HSE run on SrSc2S4 in No. 97 finished: formation energy per atom = -1.94 eV/atom
r2SCAN+D4 run on CsAgZnSe2 in No. 67 finished: formation energy per atom = -0.86 eV/atom
OFR2 run on Pb3MgO in No. 221 finished: formation energy per atom = -0.29 eV/atom
GGA-PBEsol run on MgGa2HfO6 in R3 finished: formation energy per atom = -2.59 eV/atom
vdW-DF-C09 run on Pt5CoAl4 in No. 123 (remark: doubtful: it includes the strain energy of another functional's geometry) finished: formation energy per atom = -0.74 eV/atom
MACE-MPA-0 (machine-learned potential) run on MgHfNbC in No. 10 finished: formation energy per atom = -0.42 eV/atom
r²SCAN run on HfZrNiCo in F-43m (remark: doubtful: a missing or small moment may come from starting with too little spin, or none) finished: formation energy per atom = -0.28 eV/atom
DFT-LDA run on Mo3S2Se4 in No. 156 (remark: doubtful: it includes the strain energy of another functional's geometry) finished: formation energy per atom = -0.82 eV/atom
DFT-LDA run on Ir2Te in No. 194 (remark: doubtful: it includes the strain energy of another functional's geometry) finished: formation energy per atom = 0.34 eV/atom
rVV10 run on SnHfSSe3 in No. 6 finished: formation energy per atom = -0.83 eV/atom
PET-OMat-S (machine-learned potential) run on K3NbSe2Te2 in No. 42 finished: formation energy per atom = -0.96 eV/atom
MACE-MPA-0 (machine-learned potential) run on Cu6CoNi in P-6m2 finished: formation energy per atom = 0.05 eV/atom
HSE06+D3(BJ) run on In2Te3 in No. 156 (remark: doubtful: it includes the strain energy of another functional's geometry) finished: formation energy per atom = -0.06 eV/atom [observed: In2Te3 (F-43m): formation enthalpy = -47 kcal/mol (298 K)]
GGA-PBEsol run on LaClAt2 in No. 160 (remark: doubtful: it includes the strain energy of another functional's geometry) finished: formation energy per atom = -1.75 eV/atom
AM05 run on AgCuCdSiS4 in I-4 (remark: doubtful: it includes the strain energy of another functional's geometry) finished: formation energy per atom = -0.44 eV/atom
r²SCAN run on Cd3Zn3TeS3Se2 in No. 8 finished: formation energy per atom = -0.78 eV/atom